Task: estimate the r²SCAN result for NiPtSi$_{2}$ (space group No. 26).
Answer: bulk modulus 186 GPa

Task: estimate the r²SCAN result for CdScPS (space group R3m) (on the lattice of CdInPS).
Answer: bulk modulus 64 GPa